BeCu on 3C-SiC(001)
functional: r2SCAN
specific interfacial energy: 2.09 J/m2

TaSi₂/Si(100) interface, with interfacial P
functional: r2SCAN
specific interfacial energy: 1.46 J/m2

ScNi₂Ga/GaN(0001) interface
functional: r2SCAN
specific interfacial energy: 1.11 J/m2

HfGe on CdTe(001)
functional: r2SCAN
specific interfacial energy: 0.56 J/m2

NiAs/InAlAs₂(110) interface
functional: r2SCAN
specific interfacial energy: 0.89 J/m2

ScZn₁₂/Si(110) interface
functional: r2SCAN
specific interfacial energy: 0.78 J/m2

Gd₃Si₅/GaAs(100) interface
functional: r2SCAN
specific interfacial energy: -0.20 J/m2

V₂Ga₅/InGaAs₂(001) interface
functional: r2SCAN
specific interfacial energy: 0.94 J/m2

ErAu₂/c-BN(001) interface
functional: r2SCAN
specific interfacial energy: 3.86 J/m2

YRh on 4H-SiC(0001)
functional: r2SCAN
specific interfacial energy: 1.34 J/m2

ZrAg on c-BN(110)
functional: r2SCAN
specific interfacial energy: 2.40 J/m2

NbB₂/ZnO(101̄0) interface
functional: r2SCAN
specific interfacial energy: 0.26 J/m2